r2SCAN+rVV10 gives the reaction O-H* + SiMe3(OEt) → O-SiMe2(OEt)* + CH4 (first ligand exchange) on a-SiO2 with 4.1 OH/nm² (A = 1.45 nm² per surface cell) (remark: this method missed its lab check on barriers; a higher saddle may lie on the way; one patch of a glass that a learned potential made; the saddle covers only part of the step) an activation energy from the adsorbed state of 1.73 eV, a ΔETS with reactants at infinite separation as reference of 0.67 eV, a reverse activation energy from the adsorbed products of 2.49 eV and a ΔE‡_overall, largest rise from any state to a subsequent one, desorption step included of 1.73 eV.

rev-vdW-DF2//r2SCAN+rVV10 predicts that the reaction BH3(g) → BH2* + H* (dissociative adsorption) at the two atoms of one dimer (bare Ge and bare Ge) on clean Ge(001)-2×1, strained by −1.5% in its plane (2.48 nm² cell) (remark: r2SCAN+rVV10 missed its lab check on barriers) has an activation energy from the adsorbed state of 0.19 eV and a ΔETS with reactants at infinite separation as reference of -0.98 eV.

optB88-vdW//r2SCAN+rVV10 predicts that the reaction aniline → NHPh* + H* (by N-H scission, on the surface's metal atoms) on Mo(110) with a (2×1) overlayer of 0.5 ML O in threefold hollow sites (A = 1.12 nm² per cell) (remark: r2SCAN+rVV10 missed its lab check on barriers) has an activation barrier from the adsorbed state of 1.20 eV and a ΔE‡ relative to the separated reactants of -0.15 eV.

rev-vdW-DF2//r2SCAN+rVV10 predicts that the reaction SiCl2(g) + H* → SiHCl2* (insertion in a surface bond) at a surface Si atom on hydrogen-passivated silicon (111) surface (A = 1.15 nm² per surface cell) (remark: not checked against measurements) has an activation energy from the adsorbed state of 0.52 eV, a ΔETS with reactants at infinite separation as reference of 0.14 eV, a reverse barrier of 1.79 eV and a ΔE‡_overall, largest rise from any state to a subsequent one of 0.52 eV.

r2SCAN+rVV10 predicts that the reaction Br* + H* → HBr(g) (recombinative desorption) at the two atoms of one dimer (Ge-Br and Ge-H) on otherwise Cl-terminated Si(001)-(2×1) (in-plane supercell area of 2.36 nm²) (remark: this method missed its lab check on barriers) has an activation energy Ea of 1.76 eV, a reverse activation energy relative to the adsorbed products of 0.14 eV and an effective activation barrier E_eff (maximum height of any state above any preceding state, desorption included) of 2.28 eV.

rev-vdW-DF2//r2SCAN+rVV10 predicts that the reaction NH2* + BuCCH → C6H9* + NH3 (BuCCH = 1-hexyne) on amorphous Si3N4 with 4.3 NH2 and 4.3 NH per 100 Å² of surface (A = 1.16 nm² per cell) (remark: r2SCAN+rVV10 missed its lab check on barriers; its edge-sharing tetrahedra may be unusually reactive; one patch of a glass that a learned potential made; the slab has a lower form) has an activation barrier from the adsorbed state of 1.86 eV and a ΔE‡ relative to the separated reactants of 1.15 eV.